{"formula": "Zn at the Σ3(111)[1-10] symmetric tilt CTB of fcc Rh", "case": "replacing Rh, 3.2 solute atoms per nm²", "xc": "r2SCAN", "shortest zinc-rhodium distance [angstrom]": 2.68, "Bader charge of the Zn solute [e]": 0.50, "expansion normal to the boundary relative to the clean boundary [angstrom]": 0.00}